CH3N(C)CH2CH adsorbed on CoAl(110) exposing both Al and Co atoms was studied in rev-vdW-DF2 (remark: this method missed its lab check; the program warned about an electronic state), where its reaction energy to form it from the gases CH4, NH3 and H2 equals 3.75 eV.
An O atom (bonded to 1 In and 2 Ga at 1.85 to 2.14 Å) (the higher in coupling of 2 such) in amorphous In-Ga-Zn oxide (In:Ga:Zn = 1:3:2) (defect-free, quenched sample 7) was studied in r²SCAN (remark: such values missed their lab check; a learned potential made the glass), where its NQCC C_Q for ¹⁷O equals 5.73 MHz and its electric-field-gradient (EFG) asymmetry η equals 0.19.
Within r²SCAN, an O–Hf defect pair (O_i–Hf_Al) in α-aluminium oxide [R-3c, rhombohedral] (charge +1, C1 symmetry, atom: the defect's O, with 1 O, 1 Al and 1 Hf as neighbours) is found to have a largest eigenvalue of the on-site force-constant matrix (all other atoms held fixed) of 44.2 eV/Å², a second-largest eigenvalue of the single-atom Hessian (all other atoms frozen) of 26.6 eV/Å² and an on-site IFC (softest axis, other atoms fixed) of 10.1 eV/Å².
Within HSE06 on r²SCAN+rVV10 geometries, a bilayer of α-In2Se3 (fourfold side down) on α-In2Se3 (fourfold side up) in AcBbA BcCaB stacking (at -1% biaxial strain, sites lettered from the bottom, anions in capitals) (remark: not checked against measurements; a layer's own planes slip at some shifts, so it may keep its form only by symmetry) is found to have a V_top − V_bottom (mean electrostatic potential at each layer's atoms) of -2.8 mV.
Within rev-vdW-DF2, Ir(MeCp)(cod) adsorbed on Ir(111) (cod: 1,5-cyclooctadiene) (remark: this method missed its lab check on binding energies) is found to have a harmonic ΔG_ads at 200 °C, 10 Pa of 0.04 eV, a harmonic ΔG_ads at 300 °C, 10 Pa of 0.33 eV and a harmonic ΔG_ads at 400 °C, 10 Pa of 0.62 eV.
Within r²SCAN ΔSCF, a Ga atom (with a share of the trapped electrons; neighbours O at 1.90, 1.92 and 1.97 Å; nearest metal Ga at 2.80 Å; 1.55 Å from the defect) at an O vacancy (charge 0; the missing O was bonded to 2 In and 2 Ga; nearest metals Ga at 1.5 Å, Ga at 1.7 Å, In at 2.3 Å, In at 2.4 Å and Ga at 3.4 Å) in amorphous In-Ga-Zn-O (In:Ga:Zn = 4:1:1) (remark: not checked against measurements; a learned potential made the glass; the structure isn't a minimum in HSE06) is found to have a XPS chemical shift ΔEb of the Ga 2p level relative to its mean in the defect-free film of -0.20 eV.
Within LDA on r²SCAN+rVV10 geometries, an isolated slab with 2 metal-atom layers built from bulk P42/nmc HfO2 in the (110) orientation (indexed with a = 3.6 Å, b = 3.6 Å, c = 5.2 Å, coverage of 2 H2O per 26 Å² on each surface) (remark: the same calculation in r2SCAN+rVV10 missed its lab check; the bare film was held to its symmetry) is found to have a reaction energy per H2O taken up by the bare film (negative if exothermic) of -3.000 eV.
Within PBE0-D3(BJ), gaseous CH3NNH is found to have a bond length d(C–H) of 1.09 angstrom, a bond length d(C–N) of 1.45 angstrom, a N-N distance of 1.23 Å and a bond length d(N–H) of 1.03 angstrom.
Within B3LYP-D4/C-PCM, the intermediate in the aqueous cleavage of the Ti-N bond of Ti(OH)3-NHTi(OH)3 (a cluster model of the oxidised surface of a nitride of Ti) by HCl (3 further explicit waters, etchant at 1 mol/L, its parts already together, a path on which the metal first binds the new group; at this point: with the bond whole and a new group other than water on the metal) is found to have a length of the Ti–N bond to the leaving group of 2.116 angstrom, an internuclear separation R(Ti–Cl) of the new bond of 2.357 angstrom and an angle subtended at the central atom by the added group and the leaving group of 148 degrees.
Within ωB97M-V//r²SCAN+rVV10, the reaction O-H* + RuCpEt(CO)2 → O-RuEt(CO)2* + CpH (RuCpEt(CO)2 = dicarbonyl(cyclopentadienyl)(ethyl)ruthenium) on amorphous SiO2 with 4.1 OH per nm² (1.45 nm² cell) (remark: r2SCAN+rVV10 missed its lab check on barriers; one patch of a glass that a learned potential made; the reference surface relaxed to a lower form; the slab has a lower form) is found to have an energy of the transition state with respect to the separated reactants of 0.58 eV.
Within LAK on r²SCAN geometries, an In atom (bonded to 5 O; 3.99 Å from the defect) at an O vacancy (charge +2; the missing O was bonded to 2 Ga and 1 Zn; nearest metals Zn at 2.3 Å, Ga at 2.5 Å, Ga at 2.7 Å, In at 3.3 Å and Ga at 3.8 Å) in a-InGaZnO4 at a low density of 5.24 g/cm³ (remark: such values missed their lab check, which had only other elements; a learned potential made the glass; includes a lasting rearrangement of the glass; the sign means little, as η is near 1) is found to have a C_Q(¹¹⁵In) of -261 MHz.
Within rev-vdW-DF2, the bond scission of adsorbed SiH3OCH(CH3)2 that gives CH3CH(CH3)O* and SiH3* on Si-terminated C54-type TiSi2(111) (remark: this method missed its lab check; a lower path, on which other bonds change too, may exist; the barrier may be too low, as DFT didn't follow the whole path; DFT didn't follow the whole path) is found to have an Ea from the adsorbed reactant of 0.63 eV and an ETS − E(gas-phase reactant) of -0.08 eV.
The reaction Si-CH3 + H2 → Si-H + CH4 of one molecule with one Si-CH3 bond in porous organosilicate glass (SiCOH) with a CH3:Si ratio of 2:3 (Si27C18O45H54 model) (min. found across such bonds) was studied in r²SCAN+rVV10 (remark: barely checked against measurements; the glass is a bond-switching model; probably about 0.2 eV too low, to judge by coupled cluster on molecules), where its ΔE‡ (relative to the separated gas molecule and glass) equals 2.90 eV.
Within r²SCAN, the Σ37 (743)[-111] symmetric tilt grain boundary in bcc Nb (remark: not checked against measurements; may depend on the cell's size) is found to have a work of decohesion to relaxed, pristine free surfaces of 4.30 J/m2.
Within rev-vdW-DF2//r²SCAN+rVV10, MoCl5 adsorbed on a full inhibitor layer of pinacolborane (bound by HBpin + H* → BC6H12O2* + H2; 1.7 per nm²), less one molecule per cell, on amorphous Si3N4 with 4.3×10¹⁴ cm⁻² NH2 and 4.3×10¹⁴ cm⁻² NH (surface cell area 1.16 nm²) (remark: not checked against measurements; one patch of a glass that a learned potential made; the slab has a lower form) is found to have a molecular adsorption energy (negative if bound) of -1.46 eV.
Within HSE06 ΔSCF on r²SCAN geometries, a Ga atom (neighbours O at 1.84, 1.87, 1.89, 1.94 and 2.10 Å; nearest metal Ga at 2.84 Å) in amorphous oxide of In and Ga in the atomic ratio 1:5 (defect-free, melt-quenched sample 1) (remark: not checked against measurements; a learned potential made the glass) is found to have a XPS chemical shift ΔEb of the Ga 2p level relative to its mean in the defect-free film of -0.53 eV.
vacancy-compensated Ba-doped Pca2₁ HfO2, Ba on 3.12% of cation sites and vacancies on 1.56% of O sites (film orientation (111), biaxial strain -3%, one Hf31BaO63 SQS, switching path: uniform, via Pbcm, oxygen through the cation planes) was studied in PBEsol (remark: the same calculation in r2SCAN+rVV10 missed its lab check; real films switch at far lower fields), where its intrinsic coercive field from max. dE/dP along the path, forward switching equals 17.4 MV/cm and its backward intrinsic coercive field (maximum-slope estimate from the switching path) equals 20.9 MV/cm.
W_4 cluster on the clean Ta-terminated θ-TaN(0001) surface (unreacted with the surface) was studied in RPBE (remark: the same calculation in r2SCAN+rVV10 missed its lab check), where its energy of the heaped or upright form less the flat-lying form equals 1.46 eV.
Within LAK on r²SCAN geometries, a Zn atom (bonded to 4 O; 2.98 Å from the defect) at an O vacancy (charge +2; the missing O was bonded to 2 In and 2 Zn; nearest metals In at 2.4 Å, Zn at 2.5 Å, Zn at 2.5 Å, In at 2.7 Å and Zn at 3.0 Å) in amorphous In-Ga-Zn-O (In:Ga:Zn = 5:1:3) (remark: such values missed their lab check; a learned potential made the glass) is found to have a ⁶⁷Zn C_Q of 15.6 MHz.
In-vacancy-assisted migration of In-site B in zinc-blende indium(III) phosphide [F-43m, cubic] (path: the lowest for long-range travel, charge -3) was studied in PBEsol (remark: the same calculation in r2SCAN missed its lab check), where its lowest principal value of the elastic dipole difference, saddle point minus orientation-averaged ground state (positive = expansive) equals 2.6 eV, its intermediate principal component of the activation elastic dipole, saddle point minus orientation-averaged ground state (positive if it expands the crystal) equals 5.7 eV and its largest eigenvalue of ΔPij = Pij(saddle) − ⟨Pij(ground state)⟩ averaged over orientations (positive for lattice expansion) equals 11.1 eV.
the SiH3 adsorbate on Ru(10-15) was studied in rev-vdW-DF2 (remark: some starts fell apart, so it may be short-lived), where its total net Bader charge summed over the adsorbate atoms equals 0.13 e, its ΔΦ_ads at an area of 1.35 nm² per adsorbate equals -0.01 eV and its ω_max of the adsorbate (harmonic) equals 2138 cm⁻¹.
Within PBEsol, interstitial N solute at the Σ9 symmetric tilt grain boundary with boundary plane (221) and tilt axis [1-10] in the CsCl-type phase of RuAl (areal solute density 1.25 atoms/nm²) (remark: not checked against measurements) is found to have an energy of segregation from the same kind of site in bulk RuAl to the most stable site (negative if bound) of -0.68 eV.
the reaction Sc(Me-amd)2* → Sc(Me-amd)* + Me-amd* on Al/Sc-terminated Al3Sc(111) (Me-amd: N,N'-dimethylacetamidinate) was studied in r²SCAN+rVV10//rev-vdW-DF2 (remark: this method puts whole depositions too far uphill), where its reaction energy for separately adsorbed reactants and products equals 0.53 eV.
Within transition-state theory on optB88-vdW//r²SCAN+rVV10 (no better than guessing on published processes), the initial uptake of bis(ethylcyclopentadienyl)ruthenium after the inhibitor acetylacetone (enol) (100 Pa; a full layer wherever it stays) on bare Co(0001) versus methylated amorphous SiO2 (a model of SiOCH), with 2.8 Si-CH3 and 1.4 OH per nm² (precursor at 10 Pa) (remark: r2SCAN+rVV10 missed its lab check on sticking probabilities; first steps on ideal surfaces, not a film's selectivity; one patch of a glass that a learned potential made; the slab may have a lower form; this approach missed its lab check on selectivity; uptake on Co(0001) may be too high; uptake on SiOCH may be too high) is found to have a log10 of the Co(0001)/SiOCH uptake rate ratio at 250 °C of -7.8 and a log10 of the Co(0001)/SiOCH uptake rate ratio at 350 °C of -7.3.